DFT results

Within r2SCAN meta-GGA, orthorhombic Ga3As2Sb [C222_1, No. 20] (remark: doubtful: it includes the strain energy of another functional's geometry) is found to have a formation energy per atom of -0.4 eV per atom.

Within DFT (PBE), Sr2SnNbO6 [P4/mmm] is found to have a formation energy per atom of -2.5 eV per atom.